Computed values

r²SCAN gives MnPd3Zn4 (P4/mmm) a normalized volume derivative of the magnetic moment, (V/M)(dM/dV) of 0.62 and a bulk modulus of elasticity of 133 GPa.